{"compound": "rearranged form of fluorinated wurtzite ZnO(10-10), with F", "system": "recoil ejection of ZnF from the surface, kick along the outward normal to the group ZnF as a whole with ligands that it shared with its neighbours, which has 3 Zn-F, 1 Zn-O and 1 F-Zn bonds to the surface and whose Zn lies 1.34 Å below the highest atom, 1.34 nm² cell at 0 K", "method": "r2SCAN molecular dynamics", "remark": "not checked against measurements", "estimated kinetic energy of outward center-of-mass motion of escaped ZnF2 for a recoil of 6.505 eV [eV]": 0.36, "estimated kinetic energy of outward center-of-mass motion of escaped ZnF2 for a recoil of 6.863 eV [eV]": 0.53, "estimated kinetic energy of outward center-of-mass motion of escaped ZnF2 for a recoil of 11.36 eV [eV]": 4.68}